Simulation summary

At the PBEsol on r2SCAN geometries level, Rh on W's site in amorphous Ru46W28N26 (mean over sites) (remark: not checked against measurements; a learned potential made the glass; only 2 sites gave a value) shows a substitutional defect formation energy (bulk Rh and bulk W reservoirs) of 1.03 eV.

According to rev-vdW-DF2, the Si-terminated IrSi(011) slab with one Mg atom substituted for Si in its uppermost atomic plane (axes b < a < c) (remark: this method missed its lab check on pure metals) has an E_f(Mg_Si) with respect to solid Mg and Si of 0.29 eV.

At the r2SCAN+rVV10 on rescaled rev-vdW-DF2 geometries level, Zn in place of one Si atom in the top plane of the Mo/Si-terminated tetragonal MoSi2(110) surface (remark: the same calculation in rev-vdW-DF2 missed its lab check on pure metals) shows an E_f(Zn_Si) with respect to solid Zn and Si of 0.26 eV and a solute segregation energy (zero at the corresponding site 4.5 Å deep, negative where this site is more stable) of -0.96 eV.

According to PBEsol on r2SCAN geometries, W-site Ge in amorphous W₂N (mean over sites) (remark: not checked against measurements; a learned potential made the glass) has a substitutional defect formation energy (bulk Ge and bulk W reservoirs) of -0.07 eV.

According to rev-vdW-DF2, a single Al_Si defect 4.5 Å beneath the Si-terminated CoSi₂(111) surface (remark: this method missed its lab check on pure metals; the thin clean slab is slightly more stable with its upper planes slid) has an E_f(Al_Si) with respect to solid Al and Si of 0.09 eV and a solute segregation energy (zero at the corresponding site 6.1 Å deep, negative where this site is more stable) of 0.00 eV.

According to rev-vdW-DF2, a substitutional Hf impurity at a lattice site 4.0 Å beneath the (110) surface of Rh (remark: this method missed its lab check on pure metals) has an E_f(Hf_Rh) with respect to solid Hf and Rh of -2.64 eV and a solute segregation energy (zero at the corresponding site 5.2 Å deep, negative where this site is more stable) of -0.14 eV.

According to BEEF-vdW on rescaled rev-vdW-DF2 geometries, Sn in place of one Ru atom 4.6 Å below the Ru(10-10) surface (remark: the same calculation in rev-vdW-DF2 missed its lab check on pure metals) has an energy change on replacing one ruthenium atom with tin (source: solid α-tin, sink: solid ruthenium) of 0.74 eV.

According to BEEF-vdW on rescaled rev-vdW-DF2 geometries, a substitutional Sn impurity at a lattice site 2.5 Å beneath the (111) surface of Mo (remark: the same calculation in rev-vdW-DF2 missed its lab check on pure metals) has an energy change on replacing one molybdenum atom with tin (source: solid α-tin, sink: solid molybdenum) of 1.30 eV and a solute segregation energy (zero at the corresponding site 5.2 Å deep, negative where this site is more stable) of 0.19 eV.

According to rev-vdW-DF2, a substitutional Si impurity at a lattice site 4.6 Å beneath the (100) surface of W (remark: this method missed its lab check on pure metals) has an E_f(Si_W) with respect to solid Si and W of 0.88 eV.

At the BEEF-vdW on rescaled rev-vdW-DF2 geometries level, Cl_Ni in NiAl(100) (Al-terminated, site depth 1.4 Å) (remark: the same calculation in rev-vdW-DF2 missed its lab check on pure metals; the clean slab may be magnetic; metastable, as the impurity lies over 1 eV lower away from the site) shows an energy to replace nickel with chlorine, using ferromagnetic solid nickel and gas-phase HCl minus ½ H₂ as reservoirs of 3.89 eV.

According to RPBE on rescaled rev-vdW-DF2 geometries, a substitutional Si impurity at a lattice site 1.8 Å beneath the (100) surface of Cu (remark: the same calculation in rev-vdW-DF2 missed its lab check on pure metals) has an E_f(Si_Cu) with respect to solid Si and Cu of -0.14 eV and a solute segregation energy (zero at the corresponding site 5.4 Å deep, negative where this site is more stable) of 0.10 eV.

At the r2SCAN+rVV10 on rescaled rev-vdW-DF2 geometries level, substitutional In at the Ti site 4.7 Å below the Si-terminated C54-TiSi₂(111) surface (axes a < b < c) (remark: the same calculation in rev-vdW-DF2 missed its lab check on pure metals; the clean surface is partly reconstructed) shows a substitution energy of In for Ti (In referenced to gas-phase InH₃ minus 3/2 H₂, Ti to solid Ti) of 2.36 eV.

According to BEEF-vdW on rescaled rev-vdW-DF2 geometries, a substitutional Ta impurity at a lattice site 1.8 Å beneath the (100) surface of Ir (remark: the same calculation in rev-vdW-DF2 missed its lab check on pure metals; the real surface reconstructs, unlike this one) has an E_f(Ta_Ir) with respect to solid Ta and Ir of -2.43 eV and a solute segregation energy (zero at the corresponding site 3.8 Å deep, negative where this site is more stable) of -0.53 eV.

According to RPBE on rescaled rev-vdW-DF2 geometries, the Si-terminated Mo₃Si(110) slab with one Cl atom substituted for Si in its uppermost atomic plane (Cl relaxes off the site) (remark: the same calculation in rev-vdW-DF2 missed its lab check on pure metals) has a substitution energy of Cl for Si (Cl referenced to gas-phase HCl minus ½ H₂, Si to solid Si) of 0.90 eV and a solute segregation energy (zero at the corresponding site 3.2 Å deep, negative where this site is more stable) of -4.85 eV.

At the r2SCAN+rVV10 on rescaled rev-vdW-DF2 geometries level, Mo in place of one Sc atom 0.2 Å below the Al/Sc-terminated Al3Sc(111) surface (remark: the same calculation in rev-vdW-DF2 missed its lab check on pure metals) shows an E_f(Mo_Sc) with respect to solid Mo and Sc of 0.63 eV and a solute segregation energy (zero at the corresponding site 4.9 Å deep, negative where this site is more stable) of -0.81 eV.

According to RPBE on rescaled rev-vdW-DF2 geometries, Mo in place of one Si atom in the top plane of the Ni/Si-terminated NiSi(111) surface (axes b < a < c) (remark: the same calculation in rev-vdW-DF2 missed its lab check on pure metals; run without spin, though it may be magnetic; a whole plane shifted sideways, so it may depend on the slab's size; metastable, as a structure with a displaced host atom lies lower) has an E_f(Mo_Si) with respect to solid Mo and Si of 2.06 eV and a solute segregation energy (zero at the corresponding site 4.9 Å deep, negative where this site is more stable) of -0.46 eV.

According to rev-vdW-DF2, Sn substituting for one Ni atom 4.0 Å beneath the (111) surface of ferromagnetic Ni (remark: this method missed its lab check on pure metals) has a substitution energy (Sn taken from solid α-Sn, Ni returned to ferromagnetic solid Ni) of -0.02 eV.

According to r2SCAN+rVV10 on rescaled rev-vdW-DF2 geometries, a single F_Al defect 4.0 Å beneath the Al-terminated Al₃Ti(110) surface (remark: the same calculation in rev-vdW-DF2 missed its lab check on pure metals) has a substitution energy of F for Al (F referenced to gas-phase HF minus ½ H₂, Al to solid Al) of 1.68 eV.

According to BEEF-vdW on rescaled rev-vdW-DF2 geometries, Sb in place of one Rh atom 2.3 Å below the Al/Rh-terminated RhAl(110) surface (remark: the same calculation in rev-vdW-DF2 missed its lab check on pure metals; metastable, as a structure with a displaced host atom lies over 1 eV lower) has a substitution energy of Sb for Rh (Sb referenced to gas-phase SbH₃ minus 3/2 H₂, Rh to solid Rh) of 2.57 eV and a solute segregation energy (zero at the corresponding site 4.3 Å deep, negative where this site is more stable) of -1.07 eV.

At the RPBE on rescaled rev-vdW-DF2 geometries level, As in place of one Si atom 1.4 Å below the Si-terminated MnP-type RhSi(011) surface (axes b < a < c) (remark: the same calculation in rev-vdW-DF2 missed its lab check on pure metals) shows a substitution energy of As for Si (As referenced to gas-phase AsH₃ minus 3/2 H₂, Si to solid Si) of 0.24 eV and a solute segregation energy (zero at the corresponding site 4.2 Å deep, negative where this site is more stable) of -0.16 eV.